DFT results

formula & symmetry & case & method & result \\
\hline
cubic perovskite SrSiO$_3$ & - & - & DFT-r2SCAN & G-modulus 164 GPa; E-modulus 397 GPa \\
orthorhombic Be$_8$Hf$_9$Te$_8$ & Pmm2, #25 & - & r²SCAN+rVV10 & calculated bandgap energy 0.00 eV \\
Ca3Mg3Te2O12 & Ia-3d & - & DFT-r2SCAN & net spin moment 0.00 μ_B/atom \\
Ag2TiTeO6 & R3 & - & DFT-r2SCAN & E$_{form}$ -1.48 eV/atom \\
hexagonal Be$_3$TaN$_3$ & P-6m2, #187 & - & DFT-r2SCAN & bulk elastic modulus 265 GPa \\
monoclinic Zr$_{24}$Au$_{10}$C$_{12}$AsP & P2$_1$/m, #11 & - & DFT-r2SCAN & volumetric mass density 9.04 g/cc; cohesive energy per atom 6.42 eV/atom; density of states at the Fermi level 0.591 per eV per atom \\
NaPd3AsP5 & C2/c & - & DFT-PBEsol & net spin moment 0.00 μ_B/atom \\
monoclinic Sr$_7$Bi$_2$S$_{10}$ & C2, #5 & - & r²SCAN+rVV10 & volumetric mass density 4.23 g/cc; energy above the convex hull of competing phases 78 meV/atom; cohesive energy per atom 4.49 eV/atom \\
Mn5Ga2B2 & Cmce & - & DFT-r2SCAN & V/N 11.5 Å^3/atom \\
HfSiS & P4/nmm & - & DFT-r2SCAN & volumetric mass density 7.96 g/cc; energy above the convex hull of competing phases -78 meV/atom; cohesive energy per atom 5.95 eV/atom; density of states at the Fermi level 0.12 per eV per atom \\
hexagonal YOs$_3$Be$_2$Al$_6$ & P6/mmm, #191 & (11-21) slab & DFT-r2SCAN & surface energy 1.80 J/m² \\
rhombohedral Sr$_2$CeZrO$_6$ & R3, #146 & - & DFT-r2SCAN & net spin moment 0.00 μ_B/atom \\